First-principles data

| compound | symmetry | method | result |
|---|---|---|---|
| CrTeSe₄ | C2/m | r2SCAN+rVV10 | formation energy -0.3 eV/atom |
| Y₃ZrSb₅ | P6₃/mcm | r2SCAN+rVV10 | electrons per atom (filled shells, Y 4d) 2.1; electrons per atom (filled shells, Zr 4d) 3.2; band centre from the Fermi level (filled shells, Zr 4d) -2.33 eV; electrons per atom (filled shells, Sb 5s) 1.6; band centre from the Fermi level (filled shells, Sb 5s) -9.46 eV; electrons per atom (filled shells, Sb 5p) 3.6 |